First-principles data

* Ga4AlInN6 (Cmmm), uniaxial strain ∥ [001]: +1.6%: PBEsol volume 9.9 Å³ per atom
* CuGeOS (P4/nmm): vdW-DF3-opt2 volume 17.6 Å³ per atom
* Mg4CuZnGa2 (R-3m): PET-OMat-S (machine-learned potential) volume 17.9 Å³ per atom
* FeSbSe (P21/c): PBEsol volume 17.5 Å³ per atom